First-principles data

MgZnO2 in Pmn21; PBEsol; bulk elastic modulus 133 GPa
Ta3Nb4Ru7 in P4mm, under biaxial strain of +2.25% in the (001) plane, other dimensions fixed; PBE; near-Fermi-level density of states (DOS, window half-width ≈ 0.4 eV) 0.951 states/eV per atom; mean in-plane stress (negative in compression) 10.10 GPa
CoMnP2O8 in P21/m; r2SCAN; theoretical k-mesh bandgap (can be wider than the actual bandgap, values under 0.1 eV given as 0) 0.30 eV
InFeSe2 in I4/mcm; MACE-MPA-0 (machine-learned potential); wavenumber of the lowest-lying optical phonon at the Brillouin zone centre (negative if imaginary) -67.73 1/cm
SrBeO2 in Cmcm; PBE (remark: doubtful); harmonic average of the effective mass of holes over crystal directions 1.375 mₑ
Na3Li3Sb2 in P3m1; RPBE; volume 26.2 Å³/atom
La3YSc4O12 in Im-3m; LDA (remark: doubtful: it includes the strain energy of another functional's geometry); E_form -3.68 eV/atom
Ti2AgCu in P4mm, +1.5% (001) biaxial strain; PET-OMat-S (machine-learned potential); volume 15.9 Å³/atom
InGaAlSb3 in Imm2; vdW-DF-cx; volume 31.6 Å³/atom
ordered Ge1.5Si1.5N4 in P-6, -2% (0001) biaxial strain; PET-OMAD-S (machine-learned potential) (remark: without LO-TO splitting); highest Γ-point phonon frequency 1013 1/cm
Na3Li3Cl4I2 in P2/m; HSE06@PBE; theoretical smallest direct gap 3.969 eV
CsLaS2 in R-3m, under biaxial strain of +3% in the (0001) plane, other dimensions fixed; PBEsol (remark: without LO-TO splitting); highest Γ-point phonon frequency 223 1/cm
LaScO3 in P2/m; PBEsol; E_form -3.43 eV/atom
C, two-dimensional crystal, isotropic in-plane strain of -0.8%; SCC-DFTB+LJ (tight binding); E_strained − E_unstrained 5.975 meV per atom; average in-plane stress (tensile positive) -4.588 N/m
CsO3Cl in Pmn21, +3% biaxial strain in the (100) plane; PBE; unit-cell parameter a 6.415 Å; cell length b 4.851 Å; c-axis length 7.106 Å; D_calc 3.249 g/cc; avg. NN distance r_NN 1.865 Å; minimum distance from Cl to its nearest neighbors 1.510 Å [experiment: unstrained CsO3Cl (hexagonal, R3m): density = 3.57 g/cm³ (298 K)]
WGeSiO6 in P2; SCAN; theoretical bandgap 1.18 eV